First-principles data

[r2SCAN] Nb₂MnIr₂NiAl₂ (P4̄m2, No. 115): V/N = 14.2 Å^3/atom
[CHGNet 0.3.0 (machine-learned potential)] FeCo7 (Fm-3m), +1% biaxial strain in the (001) plane: V/N = 11.0 Å^3/atom
[rVV10] C₈H₁₈N₂Te₄ (C2/m, No. 12): V/N = 13.4 Å^3/atom
[r2SCAN] Nb₅WCr₄ (P4/mmm, No. 123): V/N = 15.2 Å^3/atom
[PET-OMAD-S (machine-learned potential)] BaMg₂Au₂ (I4/mmm, No. 139), +1.5% [001] uniaxial strain: V/N = 24.6 Å^3/atom
[LAK] Ag₇In (Pmmm, No. 47): V/N = 20.0 Å^3/atom
[MACE-MPA-0 (machine-learned potential)] Ir₆NiRu (Cmmm, No. 65), -1.2% (001) biaxial strain: V/N = 13.8 Å^3/atom
[SevenNet-0 (machine-learned potential)] SrV₃O₈ (P2₁/m, No. 11): V/N = 13.6 Å^3/atom
[PBEsol] HfRhPb (Pnma, No. 62), +1.5% [100] uniaxial strain: V/N = 19.8 Å^3/atom
[r2SCAN] Si₃Ge₅ (R3m, No. 160), +3% (0001) biaxial strain: V/N = 22.8 Å^3/atom
[optB88-vdW] Zr5Se4 (I4/m): V/N = 22.2 Å^3/atom
[SevenNet-0 (machine-learned potential)] MgSc₂Fe (P4/mmm, No. 123), +1% (001) biaxial strain: V/N = 19.8 Å^3/atom